crystal; space group; functional; result
SI2O6; C2/c; r2SCAN+rVV10; "C44 8.6 GPa; C55 8.3 GPa; C66 46.0 GPa; C15 1.2 GPa; C25 2.0 GPa; C35 0.7 GPa"
YTaNbIr2; I-4m2; r2SCAN meta-GGA; "C11 265 GPa; C12 136 GPa; C13 136 GPa; C33 250 GPa; C44 55.8 GPa; C66 69.0 GPa"
AlPd3Y2; P6_3/mmc; r2SCAN meta-GGA; "C11 204 GPa; C12 63.0 GPa; C13 75.9 GPa; C33 208 GPa; C44 24.4 GPa"
IrRu5V4; C2/m; r2SCAN meta-GGA; "C11 433 GPa; C12 220 GPa; C13 192 GPa; C22 421 GPa; C23 215 GPa; C33 451 GPa"
PtRhLa2; P2_1/m; r2SCAN meta-GGA; "C11 99.8 GPa; C12 78.5 GPa; C13 60.8 GPa; C22 110 GPa; C23 81.1 GPa; C33 117 GPa"
BaLaCu2Ge2; P-3m1; r2SCAN meta-GGA; "C11 117 GPa; C12 48.2 GPa; C13 38.0 GPa; C33 97.6 GPa; C44 32.3 GPa; C14 1.6 GPa"
Pr(NH2SO3)3·2H2O; P-1; r2SCAN+rVV10; "C45 -2.5 GPa; C46 0.7 GPa; C56 -5.0 GPa"
C7H10B2O5; P-1; r2SCAN+rVV10; "C11 36.9 GPa; C12 11.9 GPa; C13 18.8 GPa; C22 26.1 GPa; C23 14.8 GPa; C33 27.8 GPa"
C3H5N9O3; P2_1; r2SCAN+rVV10; "C44 6.2 GPa; C55 7.9 GPa; C66 12.6 GPa; C15 -5.3 GPa; C25 -2.3 GPa; C35 0.4 GPa"
SnInAg4; F-43m; r2SCAN meta-GGA; "C11 97.8 GPa; C12 69.3 GPa; C44 32.4 GPa"
FeGaF5; C2/m; r2SCAN+U; "C44 30.4 GPa; C55 86.2 GPa; C66 28.6 GPa; C15 5.5 GPa; C25 -19.6 GPa; C35 0.3 GPa"
Nb6Mn3O11; P-3m1; r2SCAN+U; "C11 320 GPa; C12 135 GPa; C13 131 GPa; C33 322 GPa; C44 57.1 GPa; C14 2.4 GPa"